Ba3LaZr2Ti2N8 (Cm) by r²SCAN+rVV10 => width of the transparency window above the lowest plasmon 0.10 eV, hyperbolic window width ΔE 0.11 eV, C* value in CIELAB colour space 6, lightness in CIE L*a*b* colour space 56, CIELAB red–green component -3, b* -5
ZnTi<sub>4</sub>N<sub>5</sub> (I4/m) by r²SCAN => width of the transparency window above the lowest plasmon 0.00 eV, hyperbolic window width ΔE 0.00 eV, C* value in CIELAB colour space 22, lightness in CIE L*a*b* colour space 56, CIELAB red–green component 22, b* 1
Na<sub>5</sub>Sn<sub>2</sub>Bi (P4/mmm) by r²SCAN+rVV10 => width of the transparency window above the lowest plasmon 0.00 eV, hyperbolic window width ΔE 0.00 eV, C* value in CIELAB colour space 17, lightness in CIE L*a*b* colour space 76, CIELAB red–green component -4, b* 16
Na<sub>3</sub>SnBi<sub>2</sub> (Cmcm) by r²SCAN+rVV10 => width of the transparency window above the lowest plasmon 0.00 eV, hyperbolic window width ΔE 1.66 eV, C* value in CIELAB colour space 1, lightness in CIE L*a*b* colour space 87, CIELAB red–green component -1, b* -1
Sr2AlIrO6 (Fm-3m) by r²SCAN => width of the transparency window above the lowest plasmon 0.75 eV, C* value in CIELAB colour space 12, lightness in CIE L*a*b* colour space 41, CIELAB red–green component -7, b* -9, minimum plasma energy over polarizations 0.47 eV
Rb2LiCu5Se6 (P-4m2) by r²SCAN => width of the transparency window above the lowest plasmon 0.00 eV, hyperbolic window width ΔE 0.00 eV, C* value in CIELAB colour space 29, lightness in CIE L*a*b* colour space 37, CIELAB red–green component 29, b* 1
BaLaPd2O4 (P4/mmm) by r²SCAN => width of the transparency window above the lowest plasmon 0.00 eV, hyperbolic window width ΔE 0.99 eV, C* value in CIELAB colour space 4, lightness in CIE L*a*b* colour space 52, CIELAB red–green component -1, b* 3
Li<sub>3</sub>CuS<sub>8</sub> (C2/m) by r²SCAN => width of the transparency window above the lowest plasmon 0.00 eV, hyperbolic window width ΔE 0.35 eV, C* value in CIELAB colour space 6, lightness in CIE L*a*b* colour space 62, CIELAB red–green component -1, b* 6